Simulation summary

According to PET-OMAD-S (machine-learned potential), a sheet of TiGeS2Se2 (remark: doubtful: the cell and its end members may not have kept one structure) has a mixing energy relative to isostructural TiSSe and GeSSe sheets of 38.33 meV/atom.